- a-Ga-Zn-O (cation ratio Ga:Zn = 1:5), O atom (bonded to 1 Ga and 2 Zn; 3.92 Å from the defect) at interstitial H (charge -1; as H on metal; nearest metals Zn at 1.5 Å, Zn at 2.0 Å, Zn at 2.7 Å, Zn at 2.8 Å and Zn at 3.0 Å): LAK on r2SCAN geometries (remark: such values missed their lab check; a learned potential made the glass; usually not the lowest form at this charge) oxygen-17 quadrupolar coupling C_Q 3.75 MHz
- Co(PF3)3 adsorbed on the Co (0001) facet: optB88-vdW//rev-vdW-DF2 (remark: the same calculation in rev-vdW-DF2 missed its lab check; a bond is so stretched that an adsorbate may be little more than its pieces; a ligand is bound by another atom than usual; some starts fell apart, so it may be short-lived) ΔE_form (ref. Co(s), HF(g), PH3(g), H2(g)) -7.73 eV
- a-In-Ga-O (cation ratio In:Ga = 2:1), O atom (of a hydroxyl; neighbours In at 2.17 Å (which has 6 O), In at 2.20 Å (6 O), In at 2.44 Å (6 O); H at 1.020 Å; 1.02 Å from the defect) at interstitial H (charge +1; as a hydroxyl; nearest metals In at 2.5 Å, In at 2.6 Å, In at 2.8 Å, Ga at 2.8 Å and In at 3.1 Å), broadening = 1 eV, energy calibrated to expt. ZnO peak: r2SCAN with a full core hole (remark: not checked against measurements; a learned potential made the glass) cross section at the 1st of 2 maxima in the O K-edge NEXAFS spectrum 0.97 Mb, X-ray absorption cross-section σ at the 2nd of 2 O K-edge peaks 1.59 Mb
- reaction Ru(cymene)(tmm)* → Ru(CH2C(CH)CH2)(cymene)* + H* on Ru(0001) precovered with 7.5 CO per nm², 1.59 nm² cell, cymene: p-cymene, tmm: trimethylenemethane: r2SCAN+rVV10//rev-vdW-DF2 (remark: the same calculation in rev-vdW-DF2 missed its lab check on clean surfaces' barriers; a lower path may have been missed) activation energy from the adsorbed reactant 0.32 eV
- an O vacancy near the interface of amorphous Y2O3 on amorphous SiO2, 0.7 Å into the amorphous Y2O3 from interface 1, at a site bonded to 1 Si + 3 Y: HISS (remark: one site in one model; shallow levels aren't counted; a nearby site is lower; a lower state of another sort isn't counted; a lower structure may be missing) stable charge state at the a-Y2O3 VBM 2 e, thermodynamically stable charge state for EF at the a-Y2O3 CBM 0.00 e
- IrCl(CO)3 adsorbed on Si-terminated IrSi(011) (axes b < a < c) precovered with 7.6 I per nm², 1.57 nm² cell: r2SCAN+rVV10//rev-vdW-DF2 (remark: the same calculation in rev-vdW-DF2 missed its lab check on clean surfaces) chemisorption or physisorption energy (negative if bound) -0.71 eV
- inward transport of atomic oxygen at the ZrSi2 (021) facet terminated by silicon, axes c < a < b, the most weakly bound atom of an adsorbed layer of 4.9 O atoms/nm² (3 per cell), with the others left on the surface, from its most stable site up to 2.58 Å deep to that 2.58 to 5.16 Å deep: BEEF-vdW + harmonic transition-state theory on rescaled rev-vdW-DF2 geometries and vibrations (remark: not checked against measurements) log10 k (k in s⁻¹) at 200 °C -0.1, log10 k (k in s⁻¹) at 300 °C 2.2, log10 k (k in s⁻¹) at 400 °C 3.8
- SiICH2CHCH2* fragmentation step giving CH2CHCH2* + SiI* on a CoSi2(110) slab with an Co/Si mixed termination: harmonic transition-state theory on r2SCAN+rVV10//rev-vdW-DF2 (remark: the same calculation in rev-vdW-DF2 missed its lab check on barriers) lg(k_rev/s⁻¹) at 300 °C, site-normalised, unit coverages 2.3